DFT results

PBEsol ΔSCF on r²SCAN+rVV10 geometries predicts that an N atom (bonded to 2 C and Zr; accepting an H bond from O) of intact adsorbed ZrCp(NMe2)3 on amorphous Al2O3 with 7.2 OH per nm² (coverage 0.45 per nm²) (remark: its lab check passed, but had no case like this; one small patch, and a learned potential made the glass; the surface is metastable, as it has a lower form; at best metastable, as a reacted form is lower; a bond of the surface opens) has a N 1s BE (vs. E_vac of the adsorbate-free surface, one-point calibration to experiment) of 403.23 eV.